Q: What does r2SCAN meta-GGA give for La₃Bi₁₃Ti₁₂O₄₈ [P1]?
A: The Ti–O nearest-neighbor distance is 1.76 Å, the Bi–O nearest-neighbor distance is 2.18 Å and the La–O nearest-neighbor distance is 2.43 Å.

Task: estimate the HSE06 hybrid DFT result for C₁₄H₁₀Br₂Cu₂N₄ [C2/c].
Answer: calculated E_gap 1.71 eV

Q: What does r2SCAN meta-GGA give for SrIr3Cu2 [P6/mmm]?
A: The DOS(EF) is 0.67 per eV per atom.

Q: What does r2SCAN meta-GGA give for Zr₂RhIr₃Si₄ [P4̄m2]?
A: The Zr 4d PDOS at EF (states/eV/Zr atom) is 1.29, the Rh 4d PDOS at EF (states/eV/Rh atom) is 0.24, the Ir 5d PDOS at EF (states/eV/Ir atom) is 0.31 and the Si 3p PDOS at EF (states/eV/Si atom) is 0.18.

Task: estimate the r2SCAN meta-GGA result for TiRh₅In₄ [P4/mmm] (remark: metallic, and in good metals electrons carry most of the heat).
Answer: Pugh's ratio B/G 3.39, longitudinal sound velocity 4.83 km/s, transverse acoustic velocity 2.22 km/s, mean sound speed 2.50 km/s, ΘD 295 K and minimum lattice contribution to the thermal conductivity 0.81 W/m·K

Q: What does r2SCAN meta-GGA give for Zr3ZnS [Cmcm]?
A: The absorptive part of the interband relative permittivity at 0.5 eV is 65, the absorptive part of the interband relative permittivity at 0.75 eV is 31, the absorptive part of the interband relative permittivity at 1 eV is 27, the absorptive part of the interband relative permittivity at 1.25 eV is 25, the absorptive part of the interband relative permittivity at 1.5 eV is 22 and the absorptive part of the interband relative permittivity at 2 eV is 18.

Task: estimate the r2SCAN meta-GGA result for Li₂PdF₄ [P2₁/c].
Answer: electron DOS mass mde 19 m_0, NC (300 K) 2e+21 per cm³, gap to the next-higher conduction band 0.00 eV, hole eff. mass 1.6 m_0, mh* (DOS) 5.7 m_0 and valence band effective density of states Nv at 300 K 3.4e+20 per cm³

Task: estimate the r2SCAN+rVV10 result for Th₂CCl₃ [C2/m].
Answer: pressure coefficient of the band gap dE_g/dP -35.6 meV/GPa, calculated dE_g/d ln V 1.19 eV, calculated derivative of the smallest direct gap with respect to ln V 0.86 eV and K 33.6 GPa

Q: What does r2SCAN meta-GGA give for Zr2BrCl5 [Amm2]?
A: The r2SCAN band gap without spin-orbit coupling is 0.47 eV.

Q: What does r2SCAN meta-GGA give for VPd6Sb [P4/mmm]?
A: The density of states at the Fermi level with spin-orbit coupling is 0.57 per eV per atom.

Task: estimate the r2SCAN meta-GGA result for Zr₄Ag₅ [I4/mmm].
Answer: average Bader volume of Zr 17.6 Å^3 and average Bader volume of Ag 21.6 Å^3

Q: What does r2SCAN meta-GGA give for KPbF₃ [P2₁3]?
A: The Pb–F nearest-neighbor distance is 2.37 Å and the K–F nearest-neighbor distance is 2.62 Å.